spinel Yb<sub>2</sub>MnSe<sub>4</sub> / r²SCAN+rVV10 / occupied Se 4p band centre relative to E<sub>F</sub>: -2.02 eV